First-principles data

DFT (r2SCAN) run on monoclinic LaPtAuSn2(11-1) surface (space group P21/m) (remark: perhaps lowered by a distortion) finished: surface energy σ = 0.97 J/m²
DFT (r2SCAN) run on trigonal Bi2CdO6 (space group P-31m) finished: volumetric mass density = 8.19 g/cm³, atomisation energy per atom = 3.48 eV atom⁻¹
hybrid DFT (HSE06) run on tetragonal CdInGaS4 (space group I-4) finished: computed Eg (direct) = 2.94 eV, computed Eg^SOC = 2.91 eV; vs experiment: CdInGaS4 (phase not stated): smallest direct gap 2.85 eV (single crystal, 77 K, optical absorption edge), band gap 2.58 eV (single crystal, 20 K, indirect, optical absorption edge)
DFT (r2SCAN) run on cubic Ru2MnIn (space group Fm-3m) finished: ΔHf = -0.04 eV atom⁻¹